DFT results

Calculations on Ag substituting for Pt in Ca3PtZn3 (space group P-1) (1 in 4) with r2SCAN yield a density of electronic states g(E) within roughly 0.4 eV on either side of the Fermi level of 0.580 states/eV per atom.

Calculations on a Fe atom occupying an Al lattice site ($\mathrm{Fe_{Al}}$) in AlZnNi$_4$Hf$_2$ (space group P-3m1, No. 164) (1-in-4 replacement) with PBEsol yield a density of electronic states g(E) within roughly 0.4 eV on either side of the Fermi level of 0.619 states/eV per atom, a spin polarization around the Fermi energy of -5.67 %, a net spin magnetic moment per cell of 2.308 μB and a maximum atom-resolved spin moment of 2.485 μB.

Calculations on Ir substituting for Zr in Zr2Si (space group I4/mcm) (1 in 16) with r²SCAN+rVV10 yield a density of electronic states g(E) within roughly 0.4 eV on either side of the Fermi level of 0.545 states/eV per atom.

With LDA, we obtain for In substituting for Mg (2-fold site) in BaMg5Au2 (space group Immm) (1 in 20) a density of electronic states g(E) within roughly 0.4 eV on either side of the Fermi level of 0.532 states/eV per atom.

Calculations on a neutral vacant Si site ($\mathrm{Va_{Si}}$) (next to 3 Ni, 6 Si and 1 Ti) in Ni$_2$CoTi$_2$Si$_{10}$ (space group R-3m, No. 166) (cell size N$_{atoms}$ = 45) with LDA yield a density of electronic states g(E) within roughly 0.4 eV on either side of the Fermi level of 0.364 states/eV per atom.

With HSE06, we obtain for a neutral Pd-on-Ag antisite (site 1 of 3) in Pd2Ag5 (space group C2/m) (28-atom cell) a density of electronic states g(E) within roughly 0.4 eV on either side of the Fermi level of 0.211 states/eV per atom.

With HSE12s, we obtain for CuAu$_2$Sc$_3$ (space group P-3m1, No. 164) a density of electronic states g(E) within roughly 0.4 eV on either side of the Fermi level of 0.511 states/eV per atom.

With r²SCAN+D3(BJ)-ATM, we obtain for a neutral O interstitial in TaSn3SSe7 (space group Pm) (24-atom cell) a density of electronic states g(E) within roughly 0.4 eV on either side of the Fermi level of 0.170 states/eV per atom.